DFT results

With r²SCAN+U, we obtain for NaAgCu2O4 (P-1) a bulk modulus K of 104 GPa. With r²SCAN, we obtain for the (112̄0) MgBe₁₃Te₁₄ surface (P3, trigonal) a surface energy σ of 0.4 J m⁻². Calculations on MnVO₃-II with r²SCAN+U with independent particles and r²SCAN+U's gap yield a variation of the optical absorption onset with polarisation of 0.86 eV, a high-frequency dielectric constant ε_∞ in the independent-particle approximation of 9.23, an α(589 nm) of 21.06 per μm and a maximum theoretical power conversion efficiency (PCE) of a solar absorber layer 50 nm thick of 4.6 %. Calculations on Nb₂Ni (I4/mcm, tetragonal) with r²SCAN yield a bulk modulus K of 203 GPa. With r²SCAN, we obtain for spinel AgIn₅S₈ a crystal density of 4.84 g cm⁻³, a formation energy ΔE_cp relative to the most competing phases of -13 meV/atom and a cohesive energy E_c of 3.47 eV per atom. Measurements on AgIn5S8 (spinel, Fd-3m) find a density of 4.85 g/cm³ (directly measured, not X-ray). With r²SCAN, we obtain for Mg6Hf2N6ClF (Fm-3m) an ε(0) of 44. With r²SCAN, we obtain for ThOs2 (P63/mmc) a ΔH_f of -0.3 eV per atom. Calculations on Li₄CoCuN₂ (P6/mmm, hexagonal) with r²SCAN+rVV10 yield a magnetization M of 0.0 μ_B/atom. Calculations on the (112̄0) CrHfAsO₆ surface (P3̄1c, trigonal) with r²SCAN+U yield a surface energy σ of 1.5 J m⁻². With r²SCAN, we obtain for NaHgCdInTe4 (I-4) (temperature: 300) a c-axis phonon thermal conductivity κ_ph at T = 300 K (Boltzmann transport equation, r²SCAN meta-GGA) of 0.53 W/(m·K). With r²SCAN, we obtain for the (110) ordered BeTe₀.₅Se₀.₅ surface (Pna2₁, orthorhombic) a surface energy σ of 0.4 J m⁻². Calculations on LiTi₂N₃ (C2/m, monoclinic) with r²SCAN yield a crystal density of 4.29 g cm⁻³, a formation energy ΔE_cp relative to the most competing phases of 18 meV/atom, a cohesive energy E_c of 5.82 eV per atom and a total density of states (TDOS) at E_F of 0.01 per eV per atom. Calculations on Ni₂Al₃Ge (Pnma, orthorhombic) with r²SCAN yield a ΔH_f of -0.4 eV per atom. Calculations on YThB₅ (C2/c, monoclinic) with r²SCAN yield a crystal density of 6.79 g cm⁻³, a formation energy ΔE_cp relative to the most competing phases of 33 meV/atom, a cohesive energy E_c of 6.45 eV per atom and a total density of states (TDOS) at E_F of 0.23 per eV per atom. Calculations on AgHgZnInSeS3 (P1) with HSEsol yield a calculated lowest direct bandgap of 1.23 eV, a crystal density of 5.84 g cm⁻³ and a formation energy ΔE_cp relative to the most competing phases of 29 meV/atom. Calculations on YTaNb₂O₆ (Cmcm, orthorhombic) with r²SCAN yield an atomic volume of 13 Å^3/atom. With r²SCAN, we obtain for CrRu5B12 (P-62m) a magnetization M of 0.0 μ_B/atom. Calculations on ScMn₂Pd₉ (P4/mmm, tetragonal) with r²SCAN yield a bulk modulus K of 161 GPa. Calculations on CoAlO₃ (R3c, rhombohedral) (temperature: 300) with r²SCAN yield a largest principal value of the r2SCAN BTE lattice thermal conductivity tensor at 300 K of 68.45 W/(m·K), an isotropic average of the lattice thermal conductivity tensor at 300 K without isotopic disorder (phonon Boltzmann equation, r2SCAN meta-GGA) of 60.43 W/(m·K), a four-phonon scattering rate of heat-carrying phonons normalized to their total rate at 300 K (Boltzmann equation, r2SCAN functional) of 2.0 %, a phonon mean free path at 50% cumulative lattice thermal conductivity at 300 K (BTE, r2SCAN) of 115.5 nm, a κ_L along a at 300 K (BTE, r2SCAN) of 56.32 W/(m·K) and a r2SCAN lattice thermal conductivity κ_L in the b direction at 300 K from the phonon Boltzmann equation of 56.32 W/(m·K). Calculations on IrAl₄ (C2/m, monoclinic) with r²SCAN yield a calculated E_gap of 0.0 eV. With Boltzmann equation in r²SCAN+U, with Pt's mass set to 58.7, we obtain for NiPtO3 (R-3) (temperature: 300, mass of: Pt, mass: 58.7) (remark: without scattering by spins) a b-axis κ_L at 300 K (r2SCAN+U, phonon BTE, one element's mass altered) of 27.41 W/(m·K) and a phonon thermal conductivity in the c direction at 300 K from the BTE with r2SCAN+U force constants and an artificial mass for one element of 19.98 W/(m·K). With r²SCAN+U, we obtain for Gd₃Ti₄SbO₁₄ (P2₁, monoclinic) a crystal density of 6.27 g cm⁻³ and a formation energy ΔE_cp relative to the most competing phases of 26 meV/atom. Calculations on ordered Cd₀.₅Zn₀.₅Se (P4̄m2, tetragonal) with HSE yield an atomic volume of 26 Å^3/atom. With Meep, on r²SCAN+rVV10, we obtain for Mg₂Hf₂Te₄IBr₃ (P3m1, trigonal) an extinction ratio of the wire-grid polariser at a wavelength of 193 nm of 42.8 dB and a 193 nm transmittance as a wire-grid polarizer of 27 %.